Computed values

r2SCAN meta-GGA run on Zr2SO (P-6m2, #187) finished: cell volume per atom = 15.0 A^3/atom
WC run on Sc4AlInN6 (Pmmm), 1 + 1 superlattice (remark: doubtful: it includes the strain energy of another functional's geometry) finished: ΔEf = -1.48 eV atom⁻¹
rev-vdW-DF2 run on WS2, two-dimensional crystal, bilayer, parallel stacking, S over S finished: theoretical minimum direct band gap = 1.878 eV
SevenNet-0+D3(BJ) (machine-learned potential) run on PtO2, two-dimensional crystal, double layer, interlayer rotation 180°, O over a subsurface O site finished: bilayer binding energy = 0.360 J/m^2
DFT (PBE) run on ordered Mo0.5W0.5N (P-6m2, #187), m/n superlattice, m = 2, n = 2 finished: volumetric mass density = 12.61 g cm⁻³, ⟨dNN⟩ = 2.177 angstrom, a = 2.853 angstrom, lattice parameter c = 11.50 angstrom, mean bond length at the Mo site for 6-fold coordination = 2.188 angstrom, mean bond length at the W site for 6-fold coordination = 2.185 angstrom
PBE+D3(BJ) run on TlGaSeTe (R3m, #160) finished: cell volume per atom = 30.0 A^3/atom
DFT (PBEsol) run on Mg2RbAgF6 (P4/mmm, #123), m/n superlattice, m = 2, n = 2 (remark: doubtful: it includes the strain energy of another functional's geometry) finished: ΔEf = -2.99 eV atom⁻¹
DFT (PBE) run on MnP-type PdGe (Pnma, #62) finished: density of states N(E) averaged over approximately EF ± 0.4 eV = 0.279 states/eV per atom
vdW-DF-cx run on ZnAl2S4, two-dimensional crystal, two stacked monolayers, same orientation, sulfur above deeper-lying sulfur (remark: doubtful) finished: E_vac − EF = 3.07 eV
MACE-MPA-0 (machine-learned potential) run on Nb2AsP (Pmm2), 1 + 1 superlattice finished: cell volume per atom = 16.5 A^3/atom
DFT (PBEsol) run on SnPbSSe (P3m1, #156), m/n superlattice, m = 2, n = 2 finished: volumetric mass density = 6.758 g cm⁻³, ⟨dNN⟩ = 2.857 angstrom, a = 4.073 angstrom, lattice parameter c = 14.95 angstrom, mean bond length at the Pb site for 6-fold coordination = 3.040 angstrom, mean bond length at the Sn site for 6-fold coordination = 2.981 angstrom
r2SCAN meta-GGA run on RuCoNi (P3m1, #156) finished: theoretical Eg = 0.00 eV
PET-OMAD-S (machine-learned potential) run on ordered Mo0.5W0.5Si2 (Pmmn, #59), m/n superlattice, m = 2, n = 2 finished: G_Hill = 163.9 GPa, isotropic Young's modulus in the Voigt–Reuss–Hill (VRH) scheme = 389.5 GPa, VRH Poisson's ratio = 0.188, longitudinal acoustic velocity (polycrystalline average) = 7.239 km s⁻¹, transverse sound velocity vt of the polycrystalline aggregate = 4.486 km s⁻¹, Debye temperature derived from elastic moduli = 621.2 K
DFT (PBEsol) run on ordered AlAs0.5P0.5 (Pmmn, #59), m/n superlattice, m = 4, n = 4 finished: density of states N(E) averaged over approximately EF ± 0.4 eV = 0.309 states/eV per atom
mBJ run on ordered Cd0.5Zn0.5S (P3m1, #156) finished: hole conductivity effective mass (directional harmonic mean) = 0.669 m0
DFT (PBE) run on Ag2Li4BiSb (P4/nmm), 2 + 2 superlattice finished: theoretical Eg = 0.00 eV